{"compound": "carbon interstitial at the coincident-site interface joining B20 CoSi(001) to the N-terminated TiN(111) face", "system": "1 solute per 1.15 nm², 6:15 surface unit cell match, twist angle 0°, TiN strain 1.5% and -2.4%", "method": "RPBE", "remark": "the same calculation in r2SCAN missed its lab check; an idealized interface, with no sites tried inside the TiN; the host has moments that may be an artifact; the interface was relaxed in a higher electronic state", "Rice-Wang change in cleavage work per impurity atom (negative when embrittling), impurity left on the CoSi side of the cleaved interface [eV]": 0.91}
{"compound": "W segregated at the Σ9 (114)[1-10] symmetric tilt grain boundary in bcc Mo", "system": "solute coverage of one atom per 0.84 nm²", "method": "PBEsol", "remark": "only its sign in r2SCAN was checked against measurements", "change in ideal work of separation per segregant atom, Rice-Wang thermodynamic model, segregant at its most favourable site on either fracture surface (negative if embrittling) [eV]": -0.03}
{"compound": "Mo substituting for Si at the (110) twin boundary in MnP-type NiSi", "system": "one solute atom per 0.68 nm²", "method": "r2SCAN", "remark": "not checked against measurements; the fracture surfaces are metastable", "ΔW_sep per solute atom (Rice-Wang), as-cleaved solute site, negative for embrittlement [eV]": 0.31, "ΔW_sep (solute at its as-cleaved surface site) [J/m²]": 0.07, "ΔE_seg,surf vs substitutional site in bulk NiSi, as-cleaved solute position, negative if bound [eV]": -0.99}
{"compound": "aluminum at the coincidence-lattice interface of ruthenium (0001) with the titanium-terminated (111) face of TiN", "system": "1 solute per 1.01 nm², 16:13 surface unit cell match, twist angle 13.9°, TiN strain 0.3% and 0.3%", "method": "r2SCAN", "remark": "this method missed its lab check; an idealized interface, with no sites tried inside the TiN; the conductor would break within itself first", "Rice-Wang change in cleavage work per impurity atom (negative when embrittling), impurity left on the TiN side of the cleaved interface [eV]": 1.00, "change in work of separation per unit area, solute on the TiN fracture surface [J/m²]": 0.16}
{"compound": "S substituting for Al at the Σ3 (112)[1-10] symmetric tilt grain boundary in CsCl-type RhAl", "system": "one solute atom per 0.87 nm²", "method": "RPBE", "remark": "not checked against measurements", "change in ideal work of separation per segregant atom, Rice-Wang thermodynamic model, segregant at its most favourable site on either fracture surface (negative if embrittling) [eV]": -2.27}
{"compound": "Si→Ir substitution (Si in place of Ir) at the Σ3 (111)[1-10] symmetric tilt GB in CsCl-structure IrAl", "system": "solute coverage of one atom per 0.62 nm²", "method": "PBEsol", "remark": "not checked against measurements; the fracture surfaces are metastable", "ΔW_sep per solute atom (Rice-Wang), as-cleaved solute site, negative for embrittlement [eV]": -1.78}
{"compound": "Ta at the coincidence interface of Cu(111) with Ta-terminated WC-type TaN(0001)", "system": "one solute atom per 0.66 nm², matched at 4:3 surface cells, rotated by 30°, TaN strained by -0.6% and -0.6%", "method": "r2SCAN", "remark": "this method missed its lab check; an idealized interface, with no sites tried inside the TaN; the host has moments that may be an artifact; the conductor would break within itself first", "solute-induced change in the work of separation per solute atom in the Rice-Wang model, solute on the Cu side after fracture (negative = embrittling) [eV]": 0.62, "change in the Griffith work of interfacial separation due to the solute (solute on the Cu fracture surface) [J/m²]": 0.15}
{"compound": "Zn at the (20-21)[1-210] symmetric tilt grain boundary in hcp Ru", "system": "one solute atom per 0.72 nm²", "method": "r2SCAN", "remark": "only its sign was checked against measurements; the host has moments that may be an artifact", "ΔW_sep per solute atom (Rice-Wang), as-cleaved solute site, negative for embrittlement [eV]": -0.76, "ΔW_sep (solute at its as-cleaved surface site) [J/m²]": -0.17}
{"compound": "B interstitial at the coincidence-lattice interface between C54 TiSi2(001) and Ti-terminated TiN(111)", "system": "one solute per 1.38 nm² of interface, 7:19 surface-cell match, rotation angle 4.2°, TiN under -3.1% and -3.6% in-plane strain, a shortest, c longest", "method": "r2SCAN", "remark": "this method missed its lab check; an idealized interface, with no sites tried inside the TiN; may not be fully relaxed; the host has moments that may be an artifact; the interface was relaxed in a higher electronic state; the conductor would break within itself first", "Rice-Wang change in cleavage work per impurity atom (negative when embrittling), impurity left on the TiSi2 side of the cleaved interface [eV]": 0.09, "change in work of separation per unit area, solute on the TiSi2 fracture surface [J/m²]": 0.01}
{"compound": "W at the coincidence interface of Rh(111) with Si-terminated 3C-SiC(111)", "system": "one solute atom per 0.75 nm², matched at 4:3 surface cells, rotated by 30°, SiC strained by 0.7% and 0.7%", "method": "r2SCAN", "remark": "this method missed its lab check; an idealized interface, with no sites tried inside the SiC; the conductor would break within itself first; includes a transfer of charge that parted faces wouldn't have", "Rice-Wang change in cleavage work per impurity atom (negative when embrittling), impurity left on the SiC side of the cleaved interface [eV]": 3.50, "change in work of separation per unit area, solute on the SiC fracture surface [J/m²]": 0.75}
{"compound": "Re segregant at the coincidence interface between Mo(110) and β-Si3N4(0001)", "system": "1 solute per 1.05 nm², 15:2 surface unit cell match, twist angle 19.5°, Si3N4 strain 3.6% and 1.5%", "method": "PBEsol", "remark": "the same calculation in r2SCAN missed its lab check; an idealized interface, with no sites tried inside the Si3N4; the fracture surfaces are metastable; includes a transfer of charge that parted faces wouldn't have", "Rice-Wang change in cleavage work per impurity atom (negative when embrittling), impurity left on the Si3N4 side of the cleaved interface [eV]": 1.48}
{"compound": "As-for-Si substitution at the (103)[010] symmetric tilt grain boundary in WSi2 with the C11b structure", "system": "solute coverage of one atom per 1.00 nm²", "method": "PBEsol", "remark": "not checked against measurements", "ΔW_sep per solute atom (Rice-Wang), as-cleaved solute site, negative for embrittlement [eV]": -1.02}
{"compound": "Si at the Σ5 (001) twist grain boundary in fcc Cu", "system": "one solute atom per 0.64 nm²", "method": "PBEsol", "remark": "only its sign in r2SCAN was checked against measurements", "change in ideal work of separation per segregant atom, Rice-Wang thermodynamic model, segregant at its most favourable site on either fracture surface (negative if embrittling) [eV]": -0.10}
{"compound": "interfacial Mn at coincident Mo(110)/3C-SiC(111) (Si-terminated)", "system": "1 solute per 0.84 nm², 6:5 surface unit cell match, twist angle 19.5°, SiC strain 2.3% and 0.2%", "method": "r2SCAN", "remark": "this method missed its lab check; an idealized interface, with no sites tried inside the SiC", "solute-induced change in the work of separation per solute atom in the Rice-Wang model, solute on the Mo side after fracture (negative = embrittling) [eV]": -0.40, "change in the Griffith work of interfacial separation due to the solute (solute on the Mo fracture surface) [J/m²]": -0.08}
{"compound": "Al at the Cu(111)/bcc Ta(110) coincidence interface", "system": "1 solute per 0.78 nm², 14:10 surface unit cell match, twist angle 10.2°, Ta strain 3.1% and -2.7%", "method": "PBEsol", "remark": "the same calculation in r2SCAN missed its lab check; an idealized interface, with no sites tried inside the Ta; the conductor would break within itself first", "solute-induced change in the work of separation per solute atom in the Rice-Wang model, solute on the Cu side after fracture (negative = embrittling) [eV]": -0.11}
{"compound": "H at the coincidence-site-lattice interface Ru(0001)/β-Si3N4(0001)", "system": "1 solute per 1.58 nm², 25:3 surface unit cell match, twist angle 30°, Si3N4 strain 2.6% and 2.6%", "method": "r2SCAN", "remark": "this method missed its lab check; an idealized interface, with no sites tried inside the Si3N4; may not be fully relaxed", "solute-induced change in the work of separation per solute atom in the Rice-Wang model, solute on the Ru side after fracture (negative = embrittling) [eV]": -0.26, "change in the Griffith work of interfacial separation due to the solute (solute on the Ru fracture surface) [J/m²]": -0.03}
{"compound": "interstitial C at the Σ11 (113)[1-10] STGB in CaF2-type CoSi2", "system": "solute coverage of one atom per 0.94 nm²", "method": "RPBE", "remark": "not checked against measurements; the fracture surfaces are metastable", "change in ideal work of separation per segregant atom, Rice-Wang thermodynamic model, segregant at its most favourable site on either fracture surface (negative if embrittling) [eV]": -0.53}
{"compound": "Zn at the coincidence interface of Cu(111) with two sheets of graphene", "system": "one solute atom per 0.66 nm², matched at 12:13 surface cells, rotated by 16.1°, graphene strained by -1.5% and -1.5%", "method": "r2SCAN+rVV10", "remark": "the same calculation in r2SCAN missed its lab check; an idealized interface, with no sites tried inside the graphene", "solute-induced change in the work of separation per solute atom in the Rice-Wang model, solute on the Cu side after fracture (negative = embrittling) [eV]": -0.06, "change in the Griffith work of interfacial separation due to the solute (solute on the Cu fracture surface) [J/m²]": -0.01}
{"compound": "Al substituting for Ni at the Σ5 (310)[001] symmetric tilt grain boundary in fluorite NiSi2", "system": "one solute atom per 0.92 nm²", "method": "RPBE", "remark": "not checked against measurements; the fracture surfaces are metastable; the cut leaves faces that lie above the crystal's plain ones", "change in ideal work of separation per segregant atom, Rice-Wang thermodynamic model, segregant at its most favourable site on either fracture surface (negative if embrittling) [eV]": -0.67}
{"compound": "Co substituting for Al at the RuAl(110)/Ti-terminated TiN(111) coincidence interface", "system": "1 solute per 1.64 nm², 13:21 surface unit cell match, twist angle 11.3°, TiN strain 1.7% and -1.2%", "method": "RPBE", "remark": "the same calculation in r2SCAN missed its lab check; an idealized interface, with no sites tried inside the TiN; the conductor would break within itself first", "Rice-Wang change in cleavage work per impurity atom (negative when embrittling), impurity left on the RuAl side of the cleaved interface [eV]": 0.39}
{"compound": "interfacial Ag at coincident Cu(111)/3C-SiC(-1-1-1) (C-terminated)", "system": "1 solute per 0.72 nm², 13:9 surface unit cell match, twist angle 13.9°, SiC strain -1.4% and -1.4%", "method": "RPBE", "remark": "the same calculation in r2SCAN missed its lab check; an idealized interface, with no sites tried inside the SiC; includes a transfer of charge that parted faces wouldn't have", "Rice-Wang change in cleavage work per impurity atom (negative when embrittling), impurity left on the SiC side of the cleaved interface [eV]": -0.27}
{"compound": "interstitial N at the coincidence interface of tetragonal MoSi2(110) with N-terminated wurtzite AlN(000-1)", "system": "one solute atom per 0.71 nm², matched at 4:9 surface cells, rotated by 0.1°, AlN strained by -2.8% and -3.1%", "method": "PBEsol", "remark": "the same calculation in r2SCAN missed its lab check; an idealized interface, with no sites tried inside the AlN; the conductor would break within itself first; the fracture surfaces are metastable", "Rice-Wang change in cleavage work per impurity atom (negative when embrittling), impurity left on the MoSi2 side of the cleaved interface [eV]": 0.07}
{"compound": "substitutional Zn on Ti sites at the (011) twin boundary of C54-TiSi2", "system": "solute coverage of one atom per 1.13 nm², a < b < c setting", "method": "PBEsol", "remark": "not checked against measurements; the fracture surfaces are metastable", "change in ideal work of separation per segregant atom, Rice-Wang thermodynamic model, segregant at its most favourable site on either fracture surface (negative if embrittling) [eV]": -2.04}
{"compound": "F segregant at the coincidence interface between Rh(111) and β-Si3N4(0001)", "system": "1 solute per 1.56 nm², 25:3 surface unit cell match, twist angle 30°, Si3N4 strain 2% and 2%", "method": "PBEsol", "remark": "the same calculation in r2SCAN missed its lab check; an idealized interface, with no sites tried inside the Si3N4", "solute-induced change in the work of separation per solute atom in the Rice-Wang model, solute on the Rh side after fracture (negative = embrittling) [eV]": -0.81}
{"compound": "interstitial F at the Σ5 (310)[001] symmetric tilt grain boundary in θ-CuAl2", "system": "solute coverage of one atom per 0.91 nm²", "method": "r2SCAN", "remark": "not checked against measurements", "change in ideal work of separation per segregant atom, Rice-Wang thermodynamic model, segregant at its most favourable site on either fracture surface (negative if embrittling) [eV]": -1.42, "ΔW_sep per unit area with the solute on its preferred fracture surface, at the most stable site [J/m²]": -0.25, "E_seg^FS (interstitial in bulk CuAl2 → lowest-energy site on either fracture surface, negative = bound) [eV]": -1.53}
{"compound": "H segregant at the Ti-terminated Ir(111)/TiN(111) coincidence interface", "system": "1 solute per 1.02 nm², 16:13 surface unit cell match, twist angle 13.9°, TiN strain 0.8% and 0.8%", "method": "RPBE", "remark": "the same calculation in r2SCAN missed its lab check; an idealized interface, with no sites tried inside the TiN; the conductor would break within itself first", "Rice-Wang change in cleavage work per impurity atom (negative when embrittling), impurity left on the TiN side of the cleaved interface [eV]": -1.54}
{"compound": "nickel at the Σ7 (321)[-111] symmetric tilt grain boundary in body-centered cubic tungsten", "system": "solute coverage of one atom per 0.94 nm²", "method": "RPBE", "remark": "only its sign in r2SCAN was checked against measurements", "change in ideal work of separation per segregant atom, Rice-Wang thermodynamic model, segregant at its most favourable site on either fracture surface (negative if embrittling) [eV]": -0.31}
{"compound": "NiAl (CsCl prototype), Σ5 (310)[001] symmetric tilt GB, Ru on Ni site", "system": "solute coverage of one atom per 0.78 nm²", "method": "r2SCAN", "remark": "not checked against measurements; the host has moments that may be an artifact", "change in ideal work of separation per segregant atom, Rice-Wang thermodynamic model, segregant at its most favourable site on either fracture surface (negative if embrittling) [eV]": 0.15, "ΔW_sep per unit area with the solute on its preferred fracture surface, at the most stable site [J/m²]": 0.03, "solute segregation energy to the free surface of NiAl, substitutional bulk reference, most favourable site on either fracture surface (negative favours segregation) [eV]": -0.25}
{"compound": "As substituting for Si at the coincidence interface of Si-terminated CoSi2(111) with two sheets of graphene", "system": "one solute atom per 1.10 nm², matched at 3:7 surface cells, rotated by 10.9°, graphene strained by 0.1% and 0.1%", "method": "r2SCAN+rVV10", "remark": "the same calculation in r2SCAN missed its lab check; an idealized interface, with no sites tried inside the graphene", "Rice-Wang change in cleavage work per impurity atom (negative when embrittling), impurity left on the CoSi2 side of the cleaved interface [eV]": -0.02, "change in work of separation per unit area, solute on the CoSi2 fracture surface [J/m²]": 0.00}
{"compound": "C substituting for Si at the coincidence interface of tetragonal MoSi2(110) with Si-terminated 3C-SiC(111)", "system": "one solute atom per 0.71 nm², matched at 4:9 surface cells, rotated by 0.1°, SiC strained by -2% and -2.3%", "method": "r2SCAN", "remark": "this method missed its lab check; an idealized interface, with no sites tried inside the SiC; a lower, rearranged form isn't counted; may not be fully relaxed; includes a transfer of charge that parted faces wouldn't have", "Rice-Wang change in cleavage work per impurity atom (negative when embrittling), impurity left on the SiC side of the cleaved interface [eV]": 0.22, "change in work of separation per unit area, solute on the SiC fracture surface [J/m²]": 0.05}
{"compound": "interstitial H at the tetragonal MoSi2(110)/N-terminated TiN(111) interface", "system": "1 solute per 0.71 nm², 4:9 surface unit cell match, twist angle 0.1°, TiN strain 0.9% and 0.6%", "method": "r2SCAN", "remark": "this method missed its lab check; an idealized interface, with no sites tried inside the TiN; the fracture surfaces are metastable", "Rice-Wang change in cleavage work per impurity atom (negative when embrittling), impurity left on the MoSi2 side of the cleaved interface [eV]": -0.72, "change in work of separation per unit area, solute on the MoSi2 fracture surface [J/m²]": -0.16}
{"compound": "H at the coincidence interface of Rh(111) with TiN(001)", "system": "one solute atom per 1.00 nm², matched at 16:11 surface cells, rotated by 4.3°, TiN strained by 2.4% and -0.8%", "method": "PBEsol", "remark": "the same calculation in r2SCAN missed its lab check; an idealized interface, with no sites tried inside the TiN", "Rice-Wang change in cleavage work per impurity atom (negative when embrittling), impurity left on the TiN side of the cleaved interface [eV]": 0.58}